Computed values

r²SCAN run on MgPtCu4 (F-43m) finished: C11 = 216 GPa, C12 = 117 GPa, C44 = 61.5 GPa
r²SCAN run on monoclinic Ti3Mg2O8 (C2/m) finished: C11 = 248 GPa, C12 = 67.0 GPa, C13 = 111 GPa, C22 = 324 GPa, C23 = 124 GPa, C33 = 257 GPa
r²SCAN run on Ba2PtAuIn4 (Amm2) finished: C11 = 78.7 GPa, C12 = 46.2 GPa, C13 = 26.8 GPa, C22 = 88.6 GPa, C23 = 37.2 GPa, C33 = 56.4 GPa
r²SCAN run on monoclinic Zn2PtSr2 (C2/m) finished: C11 = 52.5 GPa, C12 = 29.0 GPa, C13 = 24.4 GPa, C22 = 63.9 GPa, C23 = 42.2 GPa, C33 = 74.8 GPa
r²SCAN run on tetragonal In3La2Sr (P4/mmm) finished: C11 = 53.9 GPa, C12 = 37.2 GPa, C13 = 35.3 GPa, C33 = 57.3 GPa, C44 = 31.5 GPa, C66 = 38.4 GPa
r2SCAN+rVV10 run on orthorhombic Al2BaSe2S2 (Cccm) finished: C44 = 17.4 GPa, C55 = 21.0 GPa, C66 = 22.0 GPa
r2SCAN+rVV10 run on BaSb2O4 (C2/m) finished: C44 = 14.5 GPa, C55 = 4.7 GPa, C66 = 1.9 GPa, C15 = 3.0 GPa, C25 = -0.3 GPa, C35 = -0.3 GPa
r²SCAN run on Sr2ErCu2GaO7 (Ima2) finished: C44 = 70.8 GPa, C55 = 49.5 GPa, C66 = 51.8 GPa
r2SCAN+rVV10 run on monoclinic ordered Ba3Sb0.5P1.5 (P21/m) finished: C46 = -0.3 GPa
r²SCAN run on trigonal Sn3Sc9C2 (P-3m1) finished: C11 = 170 GPa, C12 = 54.7 GPa, C13 = 43.7 GPa, C33 = 180 GPa, C44 = 48.3 GPa, C14 = -13.3 GPa
r²SCAN run on Ti2Co5GaB2 (P4/mbm) finished: C11 = 381 GPa, C12 = 126 GPa, C13 = 175 GPa, C33 = 337 GPa, C44 = 160 GPa, C66 = 130 GPa
r²SCAN run on orthorhombic Ti6NiN4 (Cmcm) finished: C44 = 130 GPa, C55 = 146 GPa, C66 = 161 GPa
r2SCAN+U run on monoclinic NiLa2GeO6 (C2/m) finished: C46 = -35.2 GPa
r2SCAN+U run on rhombohedral CeLa3O6 (R-3) finished: C11 = 184 GPa, C12 = 78.2 GPa, C13 = 98.3 GPa, C33 = 151 GPa, C44 = 41.4 GPa, C14 = 0.9 GPa
r²SCAN run on monoclinic Au2AgBa2 (C2/m) finished: C46 = 1.1 GPa
r²SCAN run on orthorhombic ZnAuCa2 (Amm2) finished: C44 = 16.7 GPa, C55 = 19.5 GPa, C66 = 23.1 GPa
r2SCAN+rVV10 run on orthorhombic La6AsP4 (Cmcm) finished: C44 = 25.6 GPa, C55 = 30.3 GPa, C66 = 52.5 GPa
r²SCAN run on monoclinic Pd5Te (C2/m) finished: C44 = 50.7 GPa, C55 = 50.1 GPa, C66 = 12.3 GPa, C15 = 23.0 GPa, C25 = 11.8 GPa, C35 = -43.8 GPa
r²SCAN run on orthorhombic Cu4Nd3Ge4 (Immm) finished: C44 = 36.4 GPa, C55 = 68.4 GPa, C66 = 78.5 GPa
r²SCAN run on orthorhombic Pd6Mg5As (Cmmm) finished: C11 = 177 GPa, C12 = 47.2 GPa, C13 = 103 GPa, C22 = 176 GPa, C23 = 109 GPa, C33 = 119 GPa
r²SCAN run on monoclinic Rh3Ba4O10 (P21/c) finished: C44 = 43.3 GPa, C55 = 41.1 GPa, C66 = 47.4 GPa, C15 = -1.3 GPa, C25 = 6.4 GPa, C35 = -2.5 GPa
r²SCAN run on rhombohedral GaIn2Au4Ba (R-3m) finished: C11 = 88.6 GPa, C12 = 63.1 GPa, C13 = 43.5 GPa, C33 = 76.4 GPa, C44 = 5.4 GPa, C14 = -1.5 GPa
r²SCAN run on monoclinic MoWTi2C3 (Cm) finished: C11 = 430 GPa, C12 = 150 GPa, C13 = 167 GPa, C22 = 450 GPa, C23 = 112 GPa, C33 = 550 GPa
r2SCAN+U run on triclinic Rb7SmFe6O34P8 (P-1) finished: C45 = -2.1 GPa, C46 = 4.8 GPa, C56 = 1.9 GPa